Computed values

gaseous Ge(NMe2)4 (name: tetrakis(dimethylamino)germane) was studied in G0W0@ωB97X-D3(BJ)//ωB97X-D3(BJ) (remark: not checked against measurements), where its binding energy of occupied level 16 counted down from the HOMO, degenerate levels counted once equals 21.0 eV, its binding energy of occupied level 17 counted down from the HOMO, degenerate levels counted once equals 22.7 eV, its binding energy of occupied level 18 counted down from the HOMO, degenerate levels counted once equals 27.2 eV and its binding energy of occupied level 19 counted down from the HOMO, degenerate levels counted once equals 27.9 eV.